Calculations on rock-salt tantalum carbide (space group Fm$\bar{3}$m) (cell and coordinates from the r²SCAN meta-GGA) with PBEsol + Boltzmann transport with a constant mean free path (remark: not checked against measurements) yield an orbital MR (B ⊥ I, Bλ = 100 T nm, three-axis average) of 0.26 %, an orbital MR (B ⊥ I, Bλ = 1000 T nm, three-axis average) of 11 %, an orbital Δρ/ρ (B ∥ I, three-axis average, Bℓ = 100 T nm) of 0.10 % and an orbital Δρ/ρ (B ∥ I, three-axis average, Bℓ = 1000 T nm) of 3.1 %.
With harmonic transition-state theory on optB88-vdW//rev-vdW-DF2, we obtain for SiI$_2$CH$_2$CHCH$_2$(ads) → SiICH$_2$CHCH$_2$(ads) + I(ads) on Si-terminated NiSi$_2$(111) (remark: the same calculation in rev-vdW-DF2 missed its lab check on barriers) a log₁₀ of the forward rate constant k$_f$ (s⁻¹) at 200 °C of 7.3, a log₁₀ of the forward rate constant k$_f$ (s⁻¹) at 300 °C of 8.2, a log₁₀ of the forward rate constant k$_f$ (s⁻¹) at 400 °C of 8.9 and a log₁₀(k_−1/s⁻¹), reverse step, per site with θ = 1 for each reacting adsorbate, T = 300 °C of 5.6.
With RPBE//rev-vdW-DF2, we obtain for Mo(NH$_2$)Cl$_2$* → Mo(NH$_2$)Cl* + Cl* on the Mo/N-terminated β-Mo$_2$N(001) surface a forward activation barrier from the adsorbed reactant of 0.02 eV.
With r2SCAN+rVV10//rev-vdW-DF2, we obtain for the (111) facet of platinum dialuminide (PtAl$_2$) (space group Fm$\bar{3}$m) (outer planes as cut: Pt/Al/Al/Pt at depths of 0.0/0.9/2.6/3.4 Å) (remark: not checked against measurements) a work function of 4.56 eV.
With GGA-PBEsol, we obtain for polar orthorhombic (Pca21) HfO$_2$ with Al on 6.25% of the cation sites and compensating vacancies on 1.56% of the O sites (ε$_{xx}$ = ε$_{yy}$ = 0% referred to the polar phase's (111) plane, this phase's own lowest-energy orientation, one SQS realization, Hf$_{30}$Al$_2$O$_{63}$) (remark: not checked against measurements) an energy above the polar Pca2_1 film of 0.0 meV per formula unit.
Calculations on a Ga atom (neighbours O at 1.81, 1.86, 1.88 and 1.90 Å; H at 2.10 Å; nearest metal Zn at 2.97 Å; 2.1 Å from the defect) at interstitial H (charge 0; as H on metal; nearest metals Zn at 1.7 Å, Ga at 2.1 Å, Zn at 2.8 Å, Ga at 3.2 Å and In at 3.4 Å) in melt-quenched amorphous InGaZnO$_4$ (quench rate 3 K/ps) with r²SCAN (remark: a learned potential made the glass; this form is never the stable one in HSE06) yield a s-channel spin population in the atom's projector augmented-wave sphere of -0.005 electrons, a p-orbital spin population in the atom's PAW sphere of -0.007 electrons and a d-orbital spin population in the atom's PAW sphere of 0.006 electrons.
Calculations on the Sr-Pd-Bi compound SrPd$_2$Bi$_2$ (space group P4/nmm) (cell and coordinates from the r²SCAN meta-GGA) with LAK (remark: without dispersion, so weakly bound layers or chains may lie too far apart) yield an average Fermi velocity of 6.21 ×10⁵ m/s.
With ωB97M-V/SMD//B3LYP-D4, we obtain for the aqueous cleavage of the Si-O bond of SiF2-O in the ring SiF2O(SiH2O) (a cluster model of strained SiO2) by F⁻ (3 further explicit waters, etchant at 1 mol/L, associative path) (remark: this method missed its lab check; rough, as its top isn't a saddle) a Gibbs energy of activation at 25 °C taken as the largest increase from the reactants or any preceding minimum of 38.9 kJ/mol and a log10 of the per-bond transition state theory rate in s⁻¹ at 25 °C in 1 M etchant of 6.0.
With r2SCAN+rVV10, we obtain for the reaction OH* + Hhfac → hfac* + H2O (Hhfac = hexafluoroacetylacetone (enol)) on methylated a-SiO$_2$ (SiOCH model) with 2.8 Si-CH$_3$ and 1.4 OH per nm² (1.45 nm² supercell) (remark: not checked against measurements; one patch of a glass that a learned potential made; the slab may have a lower form) a ΔE$_r$ for forming the adsorbed products from the non-interacting reactants of -0.07 eV, a ΔE$_{rxn}$ (separated reactants → separated products) of 0.18 eV and a reaction energy for desorption of the gaseous product of 0.25 eV.
Calculations on the reaction Pb(OH)$_4$(g) + e⁻ → Pb(OH)$_3$⁺(g) + OH⁻(g) + e⁻ with CCSD(T)//ωB97X-D3(BJ) (remark: not checked against measurements) yield a thermodynamic energy threshold E$_{thr}$ at 0 K of 9.45 eV.
Calculations on an O atom (bonded to 4 Zn; 3.55 Å from the defect) at an O vacancy (charge +2; the missing O was bonded to 2 In and 2 Zn; nearest metals In at 2.2 Å, Zn at 2.5 Å, Zn at 2.5 Å, In at 2.7 Å and In at 3.2 Å) in amorphous indium-zinc oxide (1:3 In:Zn) with HSE06 on r2SCAN geometries (remark: such values missed their lab check; a learned potential made the glass) yield a ¹⁷O quadrupole coupling constant (C_Q) of 5.22 MHz.
With rev-vdW-DF2, we obtain for scission of surface-bound CH$_2$CHCHCCHCH into surface-bound CHCHCCHCH and CH$_2$ on Cu(111) (remark: this method missed its lab check; the saddle has no imaginary mode on a rigid slab) a forward activation barrier from the adsorbed reactant of 1.55 eV.